Calculated properties

1T-SiTe2, Pd substitutional on Si (Pd_Si), 1 in every 9 substituted | rev-vdW-DF2 | substitution energy: -1.31 eV
La4GeTe3 in Cmmm, #65, Se substitutional on Te (Se_Te) (site 2 of 2), 1 in every 12 substituted | PBEsol | substitution energy: -0.82 eV
Sr2Pd2In3 in C2/m, #12, Cd substitutional on In (Cd_In) (4-fold site), 1 in every 12 substituted | PBEsol | substitution energy: 0.29 eV
Bi2KCs5 in No. 187, K-site Rb, site fraction 1/4 | r2SCAN+SOC (remark: doubtful: it includes the strain energy of another functional's geometry) | substitution energy: 0.02 eV
SrY2Sn9 in P4/mmm, #123, Hf substitutional on Y (Hf_Y), 1 in every 4 substituted | rev-vdW-DF2 (remark: doubtful: it includes the strain energy of another functional's geometry) | substitution energy: 2.14 eV
CsLiHgSe2 in Cmme, #67, Ga substitutional on Hg (Ga_Hg), 1 in every 6 substituted | r2SCAN | substitution energy: 0.67 eV
Co2Al5 in P63/mmc, Ru substituting for Co (12-fold site), 1 in 8 | revTPSS (remark: doubtful: it includes the strain energy of another functional's geometry) | substitution energy: -0.26 eV
BaCo2P4 in I4/mmm, #139, Cu substitutional on Co (Cu_Co), 1 in every 8 substituted | PBEsol | substitution energy: 0.83 eV